First-principles data

## Si5C3 (space group R3m), +1% uniaxial strain along [0001]
WC results
D(E) averaged from about 0.2 eV below to about 0.2 eV above EF: 0.169 states/eV per atom

## LaIrGa5 intermetallic (space group P4/mmm), same cell size and shape as LaCoGa5
HSE03 results
D(E) averaged from about 0.2 eV below to about 0.2 eV above EF: 0.267 states/eV per atom

## La2InSn intermetallic (space group P4/mmm), same cell size and shape as La2InGa
GGA-PBEsol results
D(E) averaged from about 0.2 eV below to about 0.2 eV above EF: 1.001 states/eV per atom
mean Fermi velocity ⟨vF⟩: 3.422 10⁵ m/s

## AuBPAs (space group Pmm2)
DFT-LDA results
D(E) averaged from about 0.2 eV below to about 0.2 eV above EF: 0.199 states/eV per atom
mean Fermi velocity ⟨vF⟩: 7.299 10⁵ m/s

## CaLaIr (space group I4mm), on the lattice of CaLaNi
rSCAN results
remark: doubtful
D(E) averaged from about 0.2 eV below to about 0.2 eV above EF: 0.624 states/eV per atom
mean Fermi velocity ⟨vF⟩: 2.265 10⁵ m/s

## LaPd2Sn intermetallic (space group R-3m)
GGA-PBEsol results
D(E) averaged from about 0.2 eV below to about 0.2 eV above EF: 0.663 states/eV per atom
mean Fermi velocity ⟨vF⟩: 5.069 10⁵ m/s
G_VRH: 31.59 GPa
E_VRH: 84.22 GPa
elastic constant C11: 158.6 GPa
elastic constant C12: 81.63 GPa

## scandium germanide ScGe2 (space group Cmcm)
optB86b-vdW results
D(E) averaged from about 0.2 eV below to about 0.2 eV above EF: 0.416 states/eV per atom

## ZrNiZnAl intermetallic (space group P-3m1), same cell size and shape as ZrNiAuAl
GGA-PBEsol results
D(E) averaged from about 0.2 eV below to about 0.2 eV above EF: 0.549 states/eV per atom